crystal; system; method; remark; result
the reaction SiH3OCH(CH3)2* → SiH2OCH(CH3)2* + H* on Si/Ti-terminated Ti5Si3(0001); -; harmonic transition-state theory on RPBE//rev-vdW-DF2; "the program warned about an electronic state; the saddle has no imaginary mode on a rigid slab; the barrier may be too low, as DFT didn't follow the whole path; it probably has a faster way to split; the saddle is mainly another motion than the bond's breaking"; "log10 of the forward rate constant in s⁻¹ (200 °C) 9.0; log10 of the forward rate constant in s⁻¹ (300 °C) 9.7; log10 of the forward rate constant in s⁻¹ (400 °C) 10.2; log10 of the backward rate constant in s⁻¹ (300 °C, per site at unit coverages) 1.0"
free-standing 4-cation-layer (0001) slab of hexagonal P-3m1 La2O3; p(2×2), on each face 3 O each exchanged for 2 F per 53 Å² cell, hkl on a = 3.9, b = 3.9, c = 6.1 Å; r2SCAN+rVV10; "not checked against measurements; the film left that phase as it relaxed, and what it became depends on the search; the phase may yet survive in DFT"; "mean bond length in cation layer 1 (counted from the surface, mean of both faces) 2.447 Å; mean bond length in cation layer 2 (counted from the surface, mean of both faces) 2.428 Å"